{"compound": "HfMoSi", "space_group": "P3m1", "method": "DFT (PBEsol)", "density of states within about 0.2 eV of the Fermi level [states/eV per atom]": 0.521, "mean Fermi velocity [10⁵ m/s]": 4.200, "shear modulus (Hill average) [GPa]": 44.57, "Young's modulus (Hill average) [GPa]": 122.1, "elastic constant C11 [GPa]": 213.9, "elastic constant C12 [GPa]": 101.3}
{"compound": "GeSiV", "space_group": "I4mm", "system": "fixed WGeSi cell", "method": "DFT (PBEsol)", "density of states within about 0.2 eV of the Fermi level [states/eV per atom]": 0.442, "mean Fermi velocity [10⁵ m/s]": 4.785, "Drude plasma energy (mean over directions) [eV]": 4.565, "Drude plasma energy (in the basal plane) [eV]": 4.845, "Drude plasma energy (along c) [eV]": 3.949, "resistivity times mean free path, ρλ (mean over directions) [10⁻¹⁶ Ω m²]": 12.43}
{"compound": "CHfN₂Zr₂", "space_group": "I4/mmm", "method": "DFT-LDA", "density of states within about 0.2 eV of the Fermi level [states/eV per atom]": 0.252}
{"compound": "CaTl3", "space_group": "Pm-3m", "method": "r2SCAN+rVV10", "density of states within about 0.2 eV of the Fermi level [states/eV per atom]": 0.508, "mean Fermi velocity [10⁵ m/s]": 9.477}
{"compound": "ordered Sn₀.₅Ge₀.₅", "space_group": "F-43m", "system": "-1.5% isotropic strain within the (001) plane", "method": "r2SCAN meta-GGA", "density of states within about 0.2 eV of the Fermi level [states/eV per atom]": 0.013, "energy relative to the unstrained cell [meV/atom]": 4.217, "mean in-plane stress, positive in tension [GPa]": -1.524}
{"compound": "NiCu3", "space_group": "Pmmm", "method": "DFT (PBE)", "density of states within about 0.2 eV of the Fermi level [states/eV per atom]": 0.508, "mean Fermi velocity [10⁵ m/s]": 4.803}
{"compound": "P₂Rh₂Sr", "space_group": "I4/mmm", "method": "LDA (VWN)", "density of states within about 0.2 eV of the Fermi level [states/eV per atom]": 0.586}
{"compound": "Hf₂N₄TiZr", "space_group": "I-4m2", "system": "fixed Hf₂TiNbN₄ cell", "method": "RPBE", "density of states within about 0.2 eV of the Fermi level [states/eV per atom]": 0.357}